PBEsol run on Si: the Si(001) surface with 1 C, 1 O and 2 H added, and 1 Si removed, structure 4a14aa finished: energy from the start = -3.93 eV
PBEsol run on HfO2: monoclinic HfO2 with 1 Mg and 1 O added, in charge state +2, structure 15276b finished: energy from the start = 1.51 eV